{"formula": "clean (111) facet of Cu", "case": "reaction SiMe2(NMe2)2 → C6H17N2Si* + H* (by C-H scission; SiMe2(NMe2)2 = bis(dimethylamino)dimethylsilane), lateral cell area 0.88 nm², under 10 Pa of gas", "xc": "transition-state theory on r2SCAN+rVV10", "remark": "this method missed its lab check on sticking probabilities; assumes that the H is carried off", "log10 of the net rate per site in s⁻¹, ignoring competing reactions (150 °C)": 0.8, "log10 of the net rate per site in s⁻¹, ignoring competing reactions (250 °C)": 0.5, "log10 of the net rate per site in s⁻¹, ignoring competing reactions (350 °C)": 0.3, "log10 of the net rate per site in s⁻¹, ignoring competing reactions (450 °C)": 0.2}
{"formula": "methylated amorphous SiO2 (a model of SiOCH), with 2.8 Si-CH3 and 1.4 OH per nm²", "case": "reaction O-H* + Hf(NEtMe)4 → O-Hf(NEtMe)3* + HNEtMe (Hf(NEtMe)4 = tetrakis(ethylmethylamido)hafnium), 1.45 nm² cell, gas at 10 Pa", "xc": "transition-state theory on HSE06-D3(BJ)//r2SCAN+rVV10", "remark": "r2SCAN+rVV10 missed its lab check on sticking probabilities; an upper limit; no saddle was found; one patch of a glass that a learned potential made; the slab may have a lower form", "log10 of the net rate per site in s⁻¹, ignoring competing reactions (150 °C)": 4.1, "log10 of the net rate per site in s⁻¹, ignoring competing reactions (250 °C)": 4.1, "log10 of the net rate per site in s⁻¹, ignoring competing reactions (350 °C)": 4.0, "log10 of the net rate per site in s⁻¹, ignoring competing reactions (450 °C)": 4.0}
{"formula": "clean (110) facet of Mo", "case": "reaction SiMe2(NMe2)2 → C6H17N2Si* + H* (by C-H scission; SiMe2(NMe2)2 = bis(dimethylamino)dimethylsilane), lateral cell area 1.12 nm², under 10 Pa of gas", "xc": "transition-state theory on optB88-vdW//r2SCAN+rVV10", "remark": "r2SCAN+rVV10 missed its lab check on sticking probabilities; assumes that the H is carried off; crowded by its periodic images; with estimated vibrations", "log10 of the net rate per site in s⁻¹, ignoring competing reactions (150 °C)": 4.3, "log10 of the net rate per site in s⁻¹, ignoring competing reactions (250 °C)": 4.3, "log10 of the net rate per site in s⁻¹, ignoring competing reactions (350 °C)": 4.2, "log10 of the net rate per site in s⁻¹, ignoring competing reactions (450 °C)": 4.2}
{"formula": "clean (0001) facet of Ru", "case": "reaction Ru(EtCp)2 → C14H17Ru* + H* (by C-H scission; Ru(EtCp)2 = bis(ethylcyclopentadienyl)ruthenium) at a full inhibitor layer of isopropanol (bound by iPrOH → C3H7O* + ½ H2; 3.8 per nm²), less one molecule per cell,, lateral cell area 1.57 nm², under 10 Pa of gas", "xc": "transition-state theory on rev-vdW-DF2//r2SCAN+rVV10", "remark": "not checked against measurements; a lower path may exist; assumes that the H is carried off; the inhibitors move aside, over an unknown barrier; the top may be a constrained point on the way into the layer; with estimated vibrations", "log10 of the net rate per site in s⁻¹, ignoring competing reactions (150 °C)": -9.3, "log10 of the net rate per site in s⁻¹, ignoring competing reactions (250 °C)": -7.9, "log10 of the net rate per site in s⁻¹, ignoring competing reactions (350 °C)": -6.8}
{"formula": "a-HfO2 with an OH site density of 6.7 sites/nm²", "case": "reaction O-H* + HfCp(NMe2)3 → O-Hf(C5H5)(NMe2)2* + HNMe2 (HfCp(NMe2)3 = (cyclopentadienyl)tris(dimethylamido)hafnium) at a full inhibitor layer of CF3COOH (bound by CF3COOH + OH* → C2O2F3* + H2O; 4.2 per nm²), lateral cell area 1.19 nm², under 10 Pa of gas", "xc": "transition-state theory on rev-vdW-DF2//r2SCAN+rVV10", "remark": "not checked against measurements; a surface atom is drawn up, over an unknown barrier; an unconfirmed saddle; one patch of a glass that a learned potential made; with estimated vibrations", "log10 of the net rate per site in s⁻¹, ignoring competing reactions (150 °C)": -17.9, "log10 of the net rate per site in s⁻¹, ignoring competing reactions (250 °C)": -15.3, "log10 of the net rate per site in s⁻¹, ignoring competing reactions (350 °C)": -13.6}
{"formula": "a-Si3N4 surface bearing 4.3 NH2 groups and 4.3 NH groups per nm²", "case": "reaction N-H* + HfI4 → N-HfI3* + HI at a full inhibitor layer of acetylacetone (enol) (bound by Hacac + NH2* → C5H7O2* + NH3; 3.4 per nm²), lateral cell area 1.16 nm², under 10 Pa of gas", "xc": "transition-state theory on HSE06-D3(BJ)//r2SCAN+rVV10", "remark": "not checked against measurements; from a constrained structure, not a true saddle; its edge-sharing tetrahedra may be unusually reactive; one patch of a glass that a learned potential made; other bonds change too; the final products' energy is unknown; the slab has a lower form; with estimated vibrations", "log10 of the net rate per site in s⁻¹, ignoring competing reactions (150 °C)": -55.1, "log10 of the net rate per site in s⁻¹, ignoring competing reactions (250 °C)": -42.3, "log10 of the net rate per site in s⁻¹, ignoring competing reactions (350 °C)": -35.8}
{"formula": "clean (110) facet of W", "case": "reaction MoCl5 → MoCl4* + Cl* at a full inhibitor layer of (dimethylamino)trimethylsilane (bound by SiMe3(NMe2) → SiC5H14N* + ½ H2; 2.0 per nm²), lateral cell area 1.48 nm², under 10 Pa of gas", "xc": "transition-state theory on rev-vdW-DF2//r2SCAN+rVV10", "remark": "not checked against measurements; from a constrained structure, not a true saddle; its electronic state is in doubt; the inhibitors move aside, over an unknown barrier; the product can fall back, so it assumes a further step that takes 1 s; with estimated vibrations", "log10 of the net rate per site in s⁻¹, ignoring competing reactions (250 °C)": -0.8, "log10 of the net rate per site in s⁻¹, ignoring competing reactions (400 °C)": -0.4, "log10 of the net rate per site in s⁻¹, ignoring competing reactions (550 °C)": -0.2}
{"formula": "amorphous Al2O3 with 7.2 OH per nm²", "case": "reaction OH* + imidazole → N2C3H3* + H2O, 1.11 nm² cell, gas at 10 Pa", "xc": "transition-state theory on HSE06-D3(BJ)//r2SCAN+rVV10", "remark": "r2SCAN+rVV10 missed its lab check on sticking probabilities; one patch of a glass that a learned potential made; other bonds change too; the slab has a lower form", "log10 of the net rate per site in s⁻¹, ignoring competing reactions (150 °C)": -10.2, "log10 of the net rate per site in s⁻¹, ignoring competing reactions (250 °C)": -5.3, "log10 of the net rate per site in s⁻¹, ignoring competing reactions (350 °C)": -3.4, "log10 of the net rate per site in s⁻¹, ignoring competing reactions (450 °C)": -2.5}
{"formula": "a-TiO2 with an OH site density of 4.1 sites/nm²", "case": "reaction Hf(OiPr)4 → Hf(OiPr)3* + OiPr* (Hf(OiPr)4 = tetraisopropoxohafnium), lateral cell area 1.46 nm², under 10 Pa of gas", "xc": "transition-state theory on HSE06-D3(BJ)//r2SCAN+rVV10", "remark": "r2SCAN+rVV10 missed its lab check on sticking probabilities; a lower path may exist; one patch of a glass that a learned potential made; the product can fall back, so it assumes a further step that takes 1 s", "log10 of the net rate per site in s⁻¹, ignoring competing reactions (150 °C)": -3.2, "log10 of the net rate per site in s⁻¹, ignoring competing reactions (250 °C)": -2.3, "log10 of the net rate per site in s⁻¹, ignoring competing reactions (350 °C)": -1.6, "log10 of the net rate per site in s⁻¹, ignoring competing reactions (450 °C)": -1.3}
{"formula": "TiN(100) (clean surface)", "case": "reaction [C4H9S]* + Mo(MeCp)(CO)2(NO) → [C4H9S]Mo(MeCp)(CO)(NO)* + CO (Mo(MeCp)(CO)2(NO) = dicarbonyl(methylcyclopentadienyl)(nitrosyl)molybdenum) at a full inhibitor layer of butanethiol (bound by BuSH → C4H9S* + ½ H2; 5.6 per nm²), less one molecule per cell,, lateral cell area 1.78 nm², under 10 Pa of gas", "xc": "transition-state theory on optB88-vdW//r2SCAN+rVV10", "remark": "not checked against measurements; an unconfirmed saddle; other bonds change too; the reference layer relaxed to a lower form; with estimated vibrations", "log10 of the net rate per site in s⁻¹, ignoring competing reactions (150 °C)": -22.7, "log10 of the net rate per site in s⁻¹, ignoring competing reactions (250 °C)": -19.0, "log10 of the net rate per site in s⁻¹, ignoring competing reactions (350 °C)": -16.5}